{"compound": "Re diffusion along the Σ11 symmetric tilt grain boundary of fcc Ir with boundary plane (113) and tilt axis [1-10]", "method": "RPBE", "remark": "the same calculation in r2SCAN missed its lab check", "excess energy of Re on a substitutional site over the most favorable Re configuration there [eV]": 0.00, "relative stability of the Re_Ir–V_Ir pair (energy above the most stable Re state there) [eV]": 1.37}